Computed values

formula	space group	system	method	remark	E_vac − EF [eV]	observed
Ca2In	Pnma	(010) surface, 8.0 Å film	DFT (PBEsol)	-	3.3	-
Ni8ZnSi2(001) surface	No. 71	10.6-Å-thick slab	r2SCAN meta-GGA	-	5.0	-
V2IrTe6(010) surface	No. 12	7.9-Å-thick slab	r2SCAN meta-GGA	doubtful	4.9	-
Y2Hf2Ir3(10-11) surface	No. 166	3.9-Å-thick slab	HSE06 hybrid DFT	-	2.7	-
SrAu2In(10-10) surface	No. 194	8.3-Å-thick slab	r2SCAN meta-GGA	-	3.4	-
Ta2AgAl3(10-10) surface	No. 194	4.5-Å-thick slab	r2SCAN meta-GGA	-	4.4	-
Ca4S3(10-11) surface	No. 166	10.2-Å-thick slab	HSE06 hybrid DFT	doubtful	3.8	-
Sr2Cu	I4/mmm	(101) surface, 11.0 Å film	HISS	-	2.6	-
La3Au2As4(110) surface	No. 12	7.9-Å-thick slab	HSE06 hybrid DFT	-	4.0	-
ScNiSn	F-43m	(110) surface, 10.8 Å film	r2SCAN+rVV10	-	4.0	-
Ti4AuInC2(11-20) surface	No. 187	6.1-Å-thick slab	HSE06 hybrid DFT	-	3.5	-
Hf4CuZn(101) surface	No. 124	3.9-Å-thick slab	r2SCAN meta-GGA	-	3.8	-
Ti3ZnAl	Cmcm	(010) surface, 10.3 Å film	HSE06 hybrid DFT	-	4.2	-
Fe3RhCo2(110) surface	No. 123	4.0-Å-thick slab	r2SCAN meta-GGA	-	4.7	-
TiAl5	C2/m	(010) surface, 12.8 Å film	v2-sregTM	-	4.0	-
SnHgS2(11-20) surface	No. 164	10.9-Å-thick slab	AM05	-	4.4	-
Pt2AgGa2(100) surface	No. 127	7.4-Å-thick slab	r2SCAN+SOC	-	4.9	-
NaRhSe2(11-20) surface	No. 166	9.4-Å-thick slab	DFT-LDA	-	4.5	-
TiCo	-	(001)-oriented film, ~8 Å thick, outermost Co replaced by Ir	vdW-DF-cx	-	4.3	-
IrPd2Zn5(100) surface	No. 139	9.7-Å-thick slab	HSE06 hybrid DFT	-	4.6	-
Y2Sb(100) surface	No. 129	4.4-Å-thick slab	DFT (PBEsol)	-	3.2	-
TaRh	P2/m	(001) surface, 4.5 Å film	TM	-	4.7	-
SrMg2Sn2	P4/nmm	(100) surface, 9.5 Å film	r2SCAN meta-GGA	-	3.5	-
Sc5Zn4Al(101) surface	No. 123	9.7-Å-thick slab	r2SCAN meta-GGA	-	3.7	-
Zr4Al(110) surface	No. 87	14.9-Å-thick slab	vdW-DF3-opt1	-	3.6	-
K2PdNiH6	P-3m1	(11-20) surface, 11.2 Å film	HSE06 hybrid DFT	-	2.3	-
ZrAu2(100) surface	No. 139	5.3-Å-thick slab	HSE06 hybrid DFT	-	4.2	-
bcc tantalum(311) surface	-	3.5-Å-thick slab	DFT (PBEsol)	-	4.0	Ta (Im-3m): work function = 4 eV
CePdP	P63/mmc	(11-20) surface, 8.3 Å film	DFT (PBEsol)	-	3.4	-
Ta3Pt4(110) surface	No. 139	4.7-Å-thick slab	DFT (PBEsol)	-	4.7	-
Ti3VFe4(110) surface	No. 123	8.2-Å-thick slab	r2SCAN meta-GGA	doubtful	4.4	-
Ti3Nb2C4(001) surface	No. 12	19.6-Å-thick slab	HISS	-	3.4	-